DFT results

YbPO4 (space group I4_1/amd) by r²SCAN => saturation magnetic polarisation J_s 0.17 T
La2NiSi (space group R3m) by r²SCAN => saturation magnetic polarisation J_s 0.003 T, spin polarization at E_F 36 %
Ca2Rh2O7 (space group Fd-3m) by r²SCAN => saturation magnetic polarisation J_s 0.35 T, spin polarization at E_F -100 %
PuCrTlO6 (space group P-31c) by r²SCAN+U => saturation magnetic polarisation J_s 0.51 T
AlY3 (space group P6_3/mmc) by r²SCAN => saturation magnetic polarisation J_s 0.15 T, spin polarization at E_F 33 %
PtCo2MnN (space group P4/mmm) by r²SCAN => saturation magnetic polarisation J_s 1.51 T, spin polarization at E_F -55 %
Ni6CoZr2 (space group C2/m) by r²SCAN => saturation magnetic polarisation J_s 0.23 T, spin polarization at E_F -28 %
Ir2RhCo3 (space group P2_1/m) by r²SCAN => saturation magnetic polarisation J_s 1.21 T, spin polarization at E_F -59 %
PuAg3F8 (space group C2/m) by r²SCAN+U => saturation magnetic polarisation J_s 0.20 T, spin polarization at E_F 100 %
Ni4Y (space group C2/m) by r²SCAN => saturation magnetic polarisation J_s 0.19 T, spin polarization at E_F -53 %
VCe2Na3Se6 (space group C2/m) by r²SCAN+rVV10 => saturation magnetic polarisation J_s 0.16 T, spin polarization at E_F 100 %
Sn2ScBa3O9 (space group P-3m1) by r²SCAN => saturation magnetic polarisation J_s 0.054 T, spin polarization at E_F -91 %